DFT results

Within HSE06, cadmium germanium nitride (#166) (remark: doubtful) is found to have a calculated smallest direct gap of 0.384 eV. Within SevenNet-0 (machine-learned potential), Zn7S3Te4 (#160) is found to have a bulk modulus of 50 GPa. Within PET-OMat-S (machine-learned potential), Ru13Sn3 (Pm-3m) is found to have an elastic constant C11 of 139.3 GPa, an elastic constant C12 of 254.9 GPa and an elastic constant C44 of 111.4 GPa. Rh8Co (I4/mmm) (at 4 GPa) was studied in r2SCAN, where its density of states within about 0.2 eV of the Fermi level equals 1.417 states/eV per atom and its spin polarisation near the Fermi level equals 18.96 %. TaNbVO6 (#102) (spin-restricted) was studied in r2SCAN, where its lattice constant a equals 4.810 Å, its lattice constant c equals 8.694 Å, its density equals 6.949 g/cm³ and its mean distance to the nearest neighbour equals 1.964 Å. Within rVV10, CeIrAl4Ga2 (P4/mmm) (remark: doubtful: a missing or small moment may come from starting with too little spin, or none) is found to have an energy of formation of -0.59 eV per atom. Within r2SCAN, Na2ScCrO4 (P2/m) is found to have a hole mass (harmonic mean over directions) of 2.512 m_e and a largest spin moment on one atom of 2.865 μB. Within PBEsol, YbFe2Ge2 (I4/mmm) (spins ferromagnetic) is found to have a volume of 15.4 Å³ per atom.